{"compound": "Nb4GeSe8", "space_group": "#216", "method": "r²SCAN+SOC", "calculated E_gap [eV]": 0.00}
{"compound": "SnHgS", "space_group": "#156", "method": "OFR2", "calculated E_gap [eV]": 0.24}
{"compound": "AlHf3C", "space_group": "#63", "method": "v2-sregTM", "calculated E_gap [eV]": 0.00}
{"compound": "SrNiH6", "space_group": "R-3m", "system": "(11-20) surface, 9.3 Å film", "method": "HSEsol+SOC", "calculated E_gap [eV]": 2.99}
{"compound": "WNbHfC3(11-20) surface", "space_group": "#156", "system": "7.9 Å film", "method": "r2SCAN meta-GGA", "calculated E_gap [eV]": 0.00}
{"compound": "GaAgSc", "space_group": "#71", "method": "HSE06 hybrid DFT", "calculated E_gap [eV]": 0.00}
{"compound": "Ru3WSi2(110) surface", "space_group": "#123", "system": "8.1 Å film", "method": "HSE06 hybrid DFT", "calculated E_gap [eV]": 0.00}
{"compound": "NiRu3Y2", "space_group": "#166", "method": "r2SCAN meta-GGA", "calculated E_gap [eV]": 0.00}
{"compound": "BiSnIn2Au2", "space_group": "#160", "method": "HSEsol", "calculated E_gap [eV]": 0.00}
{"compound": "Al7Zn2(10-10) surface", "space_group": "#162", "system": "16.9 Å film", "method": "HSE06 hybrid DFT", "calculated E_gap [eV]": 0.00}
{"compound": "CoFe5Mn2(100) surface", "space_group": "#107", "system": "5.9 Å film", "method": "DFT (PBEsol)", "calculated E_gap [eV]": 0.00}
{"compound": "Mn5MoV4(101) surface", "space_group": "#123", "system": "11.2 Å film", "method": "DFT-LDA", "calculated E_gap [eV]": 0.00}
{"compound": "Np2AsP", "space_group": "P4/mmm", "method": "AM05", "calculated E_gap [eV]": 0.00}
{"compound": "TlAlNi3Y", "space_group": "#74", "method": "TM", "calculated E_gap [eV]": 0.00}
{"compound": "Mn3RhSe8", "space_group": "#164", "method": "HSE06 hybrid DFT", "calculated E_gap [eV]": 0.00}
{"compound": "Cu2GaAsSe4", "space_group": "I-42m", "system": "(100) surface, 5.7 Å film", "method": "r2SCAN meta-GGA", "calculated E_gap [eV]": 0.25}
{"compound": "CuPd2Sc(100) surface", "space_group": "#139", "system": "8.0 Å film", "method": "HSEsol", "calculated E_gap [eV]": 0.00}
{"compound": "RaCa2As2", "space_group": "P-3m1", "system": "(11-20) surface, 7.3 Å film", "method": "MS0", "calculated E_gap [eV]": 0.94}
{"compound": "Sn6AuPdSb2(100) surface", "space_group": "#5", "system": "5.8 Å film", "method": "HSE06 hybrid DFT", "calculated E_gap [eV]": 0.00}
{"compound": "HgZnSe2", "space_group": "Pna21", "system": "(100) surface, 10.7 Å film", "method": "HLE16", "calculated E_gap [eV]": 1.72}
{"compound": "PtSrSb(11-20) surface", "space_group": "#187", "system": "9.0 Å film", "method": "r²SCAN+SOC", "calculated E_gap [eV]": 0.00}
{"compound": "Fe2Pd8Sb", "space_group": "C2/m", "system": "(100) surface, 13.3 Å film", "method": "HSE06 hybrid DFT", "calculated E_gap [eV]": 0.00}
{"compound": "AuPdSb2", "system": "film, in (10-10) orientation,, about 15 Å thick", "method": "TASK", "calculated E_gap [eV]": 0.00}
{"compound": "AlP3(10-11) surface", "space_group": "#166", "system": "10.2 Å film", "method": "HSE12", "calculated E_gap [eV]": 1.36}
{"compound": "Cu4Ag", "space_group": "#123", "method": "BEEF-vdW", "calculated E_gap [eV]": 0.00}
{"compound": "Ti2AlC", "space_group": "R3m", "method": "HISS", "calculated E_gap [eV]": 0.00, "measured": "Ti2AlC (MAX phase, P63/mmc): band gap = 0 eV (a metal, no gap)"}
{"compound": "Ag2Pt5Mg(100) surface", "space_group": "#139", "system": "3.9 Å film", "method": "HSE06 hybrid DFT", "calculated E_gap [eV]": 0.00}
{"compound": "Bi2BaLi4", "space_group": "#166", "method": "HSE12", "calculated E_gap [eV]": 1.07}
{"compound": "La4Sr(101) surface", "space_group": "#139", "system": "11.0 Å film", "method": "HSE06 hybrid DFT", "calculated E_gap [eV]": 0.00}
{"compound": "ZnZr5", "space_group": "#123", "method": "r²SCAN+rVV10+SOC", "calculated E_gap [eV]": 0.00}
{"compound": "SnAu2Ag", "space_group": "#36", "method": "HSE06 hybrid DFT", "calculated E_gap [eV]": 0.00}
{"compound": "YSrSb(001) surface", "space_group": "#139", "system": "8.6 Å film", "method": "r2SCAN meta-GGA", "calculated E_gap [eV]": 0.00}